Crystal	Space group	Case	Theory	Result
ordered Hf0.5Zr0.5Tc	Fm-3m	(310)-oriented surface	r²SCAN	γ_surf 2.7 J m-2
Pd2Al5	P63/mmc	-	r²SCAN	net spin moment 0.0 μB/atom
BaIn2Sb4	Pnma	-	r2SCAN+rVV10	B0 38 GPa
Ag2S2O7	P-1	-	r²SCAN	ΔEf -1.1 eV per atom
melilite-type Ca2ZnSi2O7	-	-	r2SCAN+rVV10	net spin moment 0.0 μB/atom
V2Mo13	P-1	(-211)-oriented surface	r²SCAN	workfunction 4.5 eV
Ag24FeP23S24	Cm	-	r²SCAN	rigidity modulus 17 GPa; tensile modulus 47 GPa
Co6C13O12S2	Cc	-	HSE	calculated VBM–CBM gap 2.6 eV
NiMn2S4	Imma	-	r²SCAN	ΔEf -0.8 eV per atom
K2MnF8	Pnma	-	r2SCAN+rVV10	B0 33 GPa
HgGa2Te2	R-3m	(0001) surface	r2SCAN+rVV10	electron affinity χ from a semilocal functional 4.31 eV; ionization potential (semilocal DFT) 4.69 eV
ZnTaO3	P-1	-	HSE	ΔEf -2.2 eV per atom